Crystal	Symmetry	System	Theory	Remark	Result
tetragonal TaWMoSi₆	#107	V_{Si}⁰ defect (next to 1 Mo, 5 Si and 4 W), 36-atom host supercell, chemical potentials taken from the elemental phases	DFT-PBEsol	doubtful	energy of formation 3.2 eV
tetragonal Fe₂PdNi₂	#127	-	MACE-MPA-0 (machine-learned potential)	-	single-crystal elastic constant C44 78.48 GPa; Voigt-Reuss-Hill Poisson ratio ν_VRH 0.320; isotropic aggregate VP 5.379 km s⁻¹; polycrystalline shear wave velocity 2.769 km s⁻¹; Debye temperature from elastic constants 395.7 K
cubic Rb₃RhH₆	#225	(110) slab, thickness t = 6.1 Å	DFT-HSE06	-	E_vac − E_VBM 4.1 eV
monoclinic ordered Cd₀.₆Zn₀.₄S₀.₆Te₀.₄	#8	Al_{Cd} defect (site 2 of 3), substituted fraction x = 1/9	r²SCAN+D3(BJ)-ATM	-	calculated widest band gap in the vicinity of the Fermi level 1.162 eV; calculated gap between the highest occupied and lowest unoccupied levels 0.000 eV
tetragonal CaScTaIr₂	#119	-	DFT-r2SCAN	-	lattice parameter a 4.368 angstrom; cell length c 10.96 angstrom; volumetric mass density 10.33 g/cm^3; avg. NN distance rNN 2.753 angstrom; closest atom–atom distance 2.588 angstrom
monoclinic Cr₅Mn	#12	(110) slab, thickness t = 10.6 Å	GAM	doubtful: it includes the strain energy of another functional's geometry	surface energy 4.2 J/m^2
KGeNO	Pca21	(100) surface, 8.6 Å film	DFT (LDA)	-	CBM depth below vacuum 2.6 eV
tetragonal Sr₂Cu₃InSn₄	#115	-	HISS	-	density of states N(E) averaged over approximately EF ± 0.4 eV 0.259 states/eV per atom
orthorhombic Sc₂SbS	#59	-	vdW-DF3-opt2	-	density of states N(E) averaged over approximately EF ± 0.4 eV 0.505 states/eV per atom
TiV₂	-	(110) slab, ~9 Å thick	DFT-PBEsol	-	lattice parameter a 4.296 angstrom; cell parameter along the b axis 9.219 angstrom; avg. NN distance rNN 2.434 angstrom; geometric thickness (center to center of the outermost atoms) 6.350 angstrom
ScPtIn2	I4/mmm	-	DFT-PBEsol	-	average volume per atom 20 Å³/atom
monoclinic Al₅As₃Se₃	#6	V_{As}⁰ defect (site 2 of 2), 33-atom host supercell, chemical potentials taken from the elemental phases	SevenNet-l3i5 (machine-learned potential)	-	energy of formation 3.5 eV
rhombohedral ordered Hg₀.₅Mg₀.₅Te	#160	(112̄0) slab, thickness t = 4.6 Å	DFT-r2SCAN	-	CBM depth below vacuum 3.4 eV
Ta2NbWC4	P4mm	-	PET-OMAD-S (machine-learned potential)	without LO-TO splitting	highest-frequency Γ mode without LO–TO splitting 668 cm⁻¹
tetragonal ordered Cs₀.₅K₀.₅NaTe	#99	V_{Na}⁰ defect, 24-atom supercell	LAK	doubtful	total spin magnetic moment of the cell 1 μB
rhombohedral Sr₄Ag	#166	Pd_{Ag} defect, substituted fraction x = 1/7	DFT-PBEsol	-	lattice parameter a 8.697 angstrom; cell length c 10.61 angstrom; ⟨dNN⟩ (dopant site, 6-fold coordination) 2.976 angstrom; relative change in mean atomic volume -1.133 %
TiInNi2O6	R3	-	DFT-r2SCAN	-	average volume per atom 10 Å³/atom
orthorhombic gallium monoxide	#71	(010) slab, thickness t = 6.0 Å	DFT-r2SCAN	-	E_vac − E_VBM 5.5 eV
rhombohedral RuCo₃Ge₃Si	#146	-	r²SCAN+rVV10	-	density of states N(E) averaged over approximately EF ± 0.4 eV 0.347 states/eV per atom; spin polarization ratio near the Fermi energy -12.04 %; largest on-site spin moment 1.052 μB
monoclinic Ca₂Zr₃O₈	#12	(100) slab, thickness t = 5.2 Å	DFT-HSE06	-	calculated smallest direct gap 4.709 eV
ScRhIn5	P4/mmm	-	AM05	-	density of states N(E) averaged over approximately EF ± 0.4 eV 0.360 states/eV per atom
Ca2YZn3	P4/mmm	(110) surface, 7.6 Å film	DFT-r2SCAN	-	work function Φ 3.3 eV
W2C	Pbcn	P substituting for C, 25% P	DFT-PBEsol	-	density of states N(E) averaged over approximately EF ± 0.4 eV 0.513 states/eV per atom
Ni₅Ge	-	(100) slab, around 11 angstroms thick, outermost nickel swapped out for platinum	DFT-PBEsol	-	density of states N(E) averaged over approximately EF ± 0.2 eV 1.237 states/eV per atom; spin polarization ratio near the Fermi energy -24.98 %; largest on-site spin moment 0.277 μB
hexagonal LaPdGa	#187	Al_{Ga} defect, substituted fraction x = 1/12	SevenNet-0 (machine-learned potential)	doubtful: it relaxed to a cell whose proportions differ from the given one's by over 8%	energy of substitution 0.1 eV
orthorhombic MoPt₂	#71	(110) slab, thickness t = 6.8 Å	DFT-r2SCAN	-	avg. NN distance rNN 2.677 angstrom; slab thickness between the outermost nuclei 4.528 angstrom; closest atom–atom distance 2.651 angstrom
Ta9MoNb2C6	P3m1	middle pair	r²SCAN+D3(BJ)-ATM	-	density of states N(E) averaged over approximately EF ± 0.4 eV 0.300 states/eV per atom
tetragonal ordered Mg₀.₂Cd₀.₈O	#139	-	SevenNet-0 (machine-learned potential)	-	single-crystal elastic constant C44 50.72 GPa; Voigt-Reuss-Hill Poisson ratio ν_VRH 0.344; isotropic aggregate VP 5.276 km s⁻¹; polycrystalline shear wave velocity 2.573 km s⁻¹; Debye temperature from elastic constants 366.0 K
monoclinic Cu₄ZnAl	#12	(010) slab, thickness t = 5.2 Å	DFT-r2SCAN	-	density of states N(E) averaged over approximately EF ± 0.2 eV 0.301 states/eV per atom
cubic Sr₂HfAlO₆	#225	V_{Hf}⁰ defect, 40-atom supercell	r²SCAN+D3(BJ)+SOC	-	density of states N(E) averaged over approximately EF ± 0.4 eV 0.802 states/eV per atom
Sc2Ge3S3Te3	R3m	Pb substituting for Sc (3-fold site), 1 in 6	rVV10	-	density of states N(E) averaged over approximately EF ± 0.4 eV 0.180 states/eV per atom
monoclinic Cs₂Sr₂STe₂	#12	-	BEEF-vdW	-	formation enthalpy -1.5 eV per atom